Task: estimate the r2SCAN, with independent particles result for CsHgTl in C2/m.
Answer: k_film(193 nm) 1.03, film RI at 193 nm 0.73 and thickness needed to block 193 nm light to OD 3 111 nm

Q: What does r2SCAN, with independent particles give for Ho6SbO12 in R-3?
A: The k_film(193 nm) is 0.28 and the film RI at 193 nm is 2.43.

Task: estimate the r2SCAN with the gap of HSE06, with independent particles result for NaSrGaF6 in P2_12_12_1.
Answer: k_film(193 nm) 0.00 and film RI at 193 nm 1.47

Q: What does r2SCAN, with independent particles give for MgZrRh in P4/nmm?
A: The k_film(193 nm) is 2.24, the film RI at 193 nm is 1.24 and the thickness needed to block 193 nm light to OD 3 is 49 nm.

Task: estimate the r2SCAN, with independent particles result for Ho10Pb4C3 in I4/mmm.
Answer: k_film(193 nm) 1.90 and film RI at 193 nm 0.99

Q: What does r2SCAN, with independent particles give for Fe2Pd5 in C2/c?
A: The k_film(193 nm) is 1.72, the film RI at 193 nm is 0.97 and the thickness needed to block 193 nm light to OD 3 is 66 nm.

Q: What does r2SCAN+rVV10 with the gap of HSE06, with independent particles give for Sc2GeO5 in C2/c?
A: The k_film(193 nm) is 0.11 and the film RI at 193 nm is 2.58.

Task: estimate the r2SCAN+rVV10 with the gap of HSE06, with independent particles result for Na2AsTe3 in P2_1/c.
Answer: k_film(193 nm) 1.72 and film RI at 193 nm 1.62

Task: estimate the r2SCAN, with independent particles result for Co3InN in Pm-3m.
Answer: k_film(193 nm) 2.05, film RI at 193 nm 1.28 and thickness needed to block 193 nm light to OD 3 54 nm

Q: What does r2SCAN, with independent particles give for MnCo8 in I4/mmm?
A: The k_film(193 nm) is 1.91, the film RI at 193 nm is 1.25 and the thickness needed to block 193 nm light to OD 3 is 58 nm.

Q: What does r2SCAN+rVV10, with independent particles give for Ti3CBi in Pm-3m?
A: The k_film(193 nm) is 2.32 and the film RI at 193 nm is 1.32.

Task: estimate the r2SCAN, with independent particles result for CoAl2Si2 in C2/m.
Answer: k_film(193 nm) 2.88, film RI at 193 nm 1.20 and thickness needed to block 193 nm light to OD 3 38 nm